First-principles data

At the r²SCAN level, ZnO:Re (P63mc, [Re] = 1.2×10²¹ cm⁻³, 2.78% of Zn sites) (neutral dopant array, unrelaxed cell (undoped r2SCAN lattice), site symmetry 1, SOC off) (remark: not checked against measurements; another form is close in energy, and other methods may prefer it) shows a mean energy of the minority-spin Re d level in the conduction band above the valence band edge of 3.42 eV, a lower edge of the minority-spin Re d resonance in the conduction band relative to the valence band maximum of 2.52 eV, a maximum energy of the minority-spin Re d level within the conduction band above the VBM of 4.56 eV, a filling fraction of the minority-spin Re d level resonant with the conduction band of 0.0 % and a Re projection of the minority-spin Re d-like band in the CB of 57 %.

At the TASK on r2SCAN geometries level, InGaZnO4 (R3m) with Re on 11.1% of the Ga sites (1.4×10²¹ cm⁻³) (crystal with Ga and Zn in separate layers, periodic array of neutral dopants, at the undoped r2SCAN lattice, site symmetry m, no spin-orbit coupling) (remark: not checked against measurements; another form is close in energy, and other methods may prefer it) shows a mean energy of the minority-spin Re d level in the conduction band above the valence band edge of 4.99 eV, a lower edge of the minority-spin Re d resonance in the conduction band relative to the valence band maximum of 4.60 eV, a maximum energy of the minority-spin Re d level within the conduction band above the VBM of 5.37 eV, a filling fraction of the minority-spin Re d level resonant with the conduction band of 0.0 % and a Re projection of the minority-spin Re d-like band in the CB of 71 %.